RPBE predicts that the (112) surface of MnCoAl2 [I4/mmm] (slab: large) has a RPBE adsorption energy of O of -1.14 eV.
RPBE gives the (001) facet of orthorhombic TiMoB2 [Amm2] a RPBE adsorption energy of O of -1.87 eV, a RPBE adsorption energy of C of -0.19 eV and a ΔE_C* − ΔE_O* (RPBE) of 1.681 eV.
RPBE gives the (10-12) facet of trigonal ZrTi2Co3 [P-3m1] (slab: large) a RPBE adsorption energy of O of -2.196 eV.
RPBE gives the (20-21) facet of hexagonal ScNi6Ge4 [P-6m2] a RPBE adsorption energy of O of -0.82 eV, a RPBE adsorption energy of CO of -1.66 eV and a DFT-RPBE adsorption energy of atomic oxygen minus that of CO of 0.85 eV.
RPBE gives the (100) surface of PdAs2 [Pa-3] a RPBE adsorption energy of O of 1.349 eV, a RPBE adsorption energy of OOH of 3.64 eV and a DFT-RPBE adsorption energy of atomic oxygen minus that of OOH of -2.29 eV.
RPBE gives the (0001) facet of hexagonal Mn5Ge3 [P6_3/mcm] (slab: large) a RPBE adsorption energy of O of -0.397 eV.
RPBE predicts that the (10-10) facet of hexagonal WC [P-6m2] has a RPBE adsorption energy of O of -1.351 eV.
RPBE predicts that the (0001) facet of rhombohedral SnSb3 [R-3m] (remark: relaxed again to a volume 9% larger than its try's) has a RPBE adsorption energy of O of 1.10 eV.
RPBE gives the (111) surface of Fe10AlB3 [Fm-3m] a RPBE adsorption energy of O of -0.74 eV.
RPBE predicts that the (110) facet of cubic Co4Ga3Ge [Im-3m] (slab: large) has a RPBE adsorption energy of O of 0.368 eV.
RPBE gives the (130) facet of orthorhombic Zr4SiC2 [Cmcm] a RPBE adsorption energy of O of -2.71 eV.
RPBE gives the (0001) facet of rhombohedral Pt3S4 [R-3m] a RPBE adsorption energy of O of 1.35 eV, a RPBE adsorption energy of CO of -0.01 eV and a DFT-RPBE adsorption energy of atomic oxygen minus that of CO of 1.36 eV.